Calculated properties

hexagonal YRe2 (P63/mmc) by r2SCAN -> mean Y Bader volume 13.9 Å3, mean Re Bader volume 20.9 Å3
monoclinic Zr2NiGeSi (C2/m) by r2SCAN -> mean Zr Bader volume 14.8 Å3, mean Ni Bader volume 14.4 Å3, mean Ge Bader volume 17.7 Å3, mean Si Bader volume 20.5 Å3
YAG (Y3Al5O12) (Ia-3d) by r2SCAN -> mean Y Bader volume 11.8 Å3, mean Al Bader volume 3.4 Å3, mean O Bader volume 13.7 Å3
monoclinic Ni3IrZn (P21/c) by r2SCAN -> mean Ni Bader volume 10.7 Å3, mean Ir Bader volume 16.4 Å3, mean Zn Bader volume 10.5 Å3